TaNbFe4Pt2 (space group P4/mmm), 2 + 2 superlattice by PBEsol => volume 13.3 Å³ per atom
LiNbO3-type zinc tin trioxide (space group R3c) by MS-B86bl (remark: doubtful: it includes the strain energy of another functional's geometry) => formation energy -1.39 eV per atom
GaWNb (space group I4mm) by PBEsol+DMFT => calculated band gap 0.00 eV
Au3Pd3Mo2 (space group Pmmn), superlattice period 2 + 2 by PET-OMat-S (machine-learned potential) => bulk modulus 183 GPa
6R-tantalum disulphide (space group R3m) by LDA => formation energy -1.23 eV per atom [measured: TaS2 (phase not stated): formation enthalpy = -1.223 eV/atom (298.15 K)]
MoCrP2 (space group P-3m1), superlattice period 1 + 1 by HSE06 => formation energy -0.38 eV per atom
Al2InNAsP (space group Pc), superlattice period 2 + 2 by r2SCAN => density 4.128 g/cm³, mean distance to the nearest neighbour 2.178 Å, lattice constant a 9.252 Å, lattice constant b 7.624 Å, lattice constant c 6.586 Å, β of the conventional cell 90.04 °
CuLiRu2Sc4 (space group P4/mmm), superlattice period 1 + 1 by HSE06 => calculated band gap 0.00 eV
Al2NbVO8 (space group Pmma), 2 + 2 superlattice by HSE06 => calculated band gap 4.63 eV
PdTiSi (space group Pnma) by M06-SX => calculated band gap 0.00 eV
Ti2ON (space group P4/mmm) by PBEsol+DMFT => largest lasting moment of a d shell in the paramagnet 0.213 μB, largest instantaneous moment of a d shell 1.510 μB, mass enhancement of the quasiparticles 1.321
Cd3Tl3Zr (space group R3m), superlattice period 2 + 2 by PET-MAD-S 1.6 (machine-learned potential) => shear modulus (Hill average) 25.58 GPa, Young's modulus (Hill average) 65.56 GPa, Poisson's ratio (Hill average) 0.282, longitudinal speed of sound in a polycrystal 2.943 km/s, transverse speed of sound in a polycrystal 1.623 km/s, elastic Debye temperature 183.1 K
CoZnGe (space group Amm2) by SCAN => density of states within about 0.4 eV of the Fermi level 0.540 states/eV per atom
CoFeLa4Ba2 (space group R3m), superlattice period 1 + 1 by MACE-MPA-0 (machine-learned potential) => volume 37.0 Å³ per atom
AuAgTi2 (space group Pmm2), superlattice period 1 + 1 by MACE-MPA-0 (machine-learned potential) => elastic Debye temperature 244.9 K
Cu3CoCd4 (space group P4/mmm) by PBEsol => net magnetic moment 0.13 μB per atom
CdTlAu2Sc4 (space group P4/mmm), superlattice period 1 + 1 by SevenNet-l3i5 (machine-learned potential) => volume 21.7 Å³ per atom
ZnSnTe2 (space group R-3m), 1 + 1 superlattice by PBEsol => formation energy -0.22 eV per atom
ZrHfMg (space group P21/m), superlattice period 2 + 2 by PET-MAD-S 1.6 (machine-learned potential) => formation energy 0.06 eV per atom
Ir2NiSi2 (space group P-3m1) by r2SCAN => density of states within about 0.4 eV of the Fermi level 0.438 states/eV per atom
MnMgSe2 (space group P4/nmm), superlattice period 2 + 2 by PBEsol (remark: not the ground state) => net magnetic moment 1.21 μB per atom
ordered HfRuSi0.5Ge0.5 (space group P-6m2), superlattice period 1 + 1 by r2SCAN+SOC => formation energy -0.65 eV per atom
Nb2Ru4TiAl (space group P4/mmm), 1 + 1 superlattice by PET-OMat-S (machine-learned potential) => elastic constant C44 95.62 GPa, Poisson's ratio (Hill average) 0.317, longitudinal speed of sound in a polycrystal 6.102 km/s, transverse speed of sound in a polycrystal 3.157 km/s, elastic Debye temperature 425.1 K
Nb6GeSb (space group Pm-3), superlattice period 1 + 1 by sX-LDA => density of states within about 0.4 eV of the Fermi level 0.829 states/eV per atom